HSE06 (relaxed in HSE06) predicts that oxygen vacancy in low-density amorphous InGaZnO₄ (5.24 g/cm³) (electron chemical potential at the CBM, ½O₂ as the reservoir) (remark: a learned potential made the glass; not checked against measurements) has a σ(E_f) over sites, q = +2 of 0.72 eV.
DD-PBE0 gives a single H trapped at an O vacancy in amorphous In–W–O with an In:W cation ratio of 14:1 (EF at the CBM, chemical potentials referenced to ½O₂ and ½H₂) (remark: a learned potential made the glass; not checked against measurements; single trapped electrons weren't searched, and may be lower in hybrids) a σ(E_f) over sites, q = +1 of 0.37 eV.
HSE06 hybrid DFT predicts that interstitial hydrogen in amorphous indium hafnium zinc oxide (In:Hf:Zn = 3:1:2) (electron chemical potential at the CBM, ½H₂ as the reservoir) (remark: a learned potential made the glass; not checked against measurements; some of its traps are shallow in r2SCAN, and may ionise in a larger cell) has a σ(E_f) over sites, q = -1 of 0.37 eV.
HISS gives V_O in amorphous In-Ga-Sn-O (In:Ga:Sn = 1:1:1 at. ratio) (electron chemical potential at the CBM, ½O₂ as the reservoir) (remark: a learned potential made the glass; not checked against measurements) a σ(E_f) over sites, q = +2 of 0.75 eV.